Computed values

Task: estimate the HSE06 ΔSCF on r²SCAN+rVV10 geometries result for a Mg atom (bonded to 4 C, and to 2 N of the surface) of intact adsorbed MgCp2 on clean GaN(10-10) surface (surface concentration Γ = 1.01 nm⁻²) (remark: not checked against measurements; partly dissociated, with a bond stretched by over 18%).
Answer: Mg 2p3/2 core-level binding-energy shift relative to Mg with 10 C neighbours in gaseous bis(cyclopentadienyl)magnesium -0.80 eV